Crystal & Space group & Functional & CIELAB lightness L* & a* & Yellowness (b*) & Chroma (C*$_{ab}$) \\
\hline
Ga$_2$Ta$_3$N & #213 & r2SCAN meta-GGA & 78 & -2 & 4 & 4 \\
RuMn$_3$Sc$_2$ & #194 & r2SCAN meta-GGA & 79 & 1 & 4 & 4 \\